r2SCAN+rVV10 run on Mo(110), with half a layer of O in threefold hollows (2×1), surface Mo atom (bonded to O and 10 Mo, and to 2 O of the adsorbate; 1.1 Å below the adsorbate-free surface's top heavy atom) beside reacted RuO4 (split into O3Ru (on Mo) and O (on Mo)), coverage 0.89 per nm² (remark: other products may be lower) finished: interatomic distance between bonded Mo and O atoms = 2.09 Å, length of the shortest molybdenum–molybdenum bond = 2.67 Å, maximum bond distance r_max(Mo–Mo) = 3.21 Å, shortest Mo–O bond length to the adsorbate = 2.06 Å, largest Mo(surface)–O(adsorbate) bond distance = 2.08 Å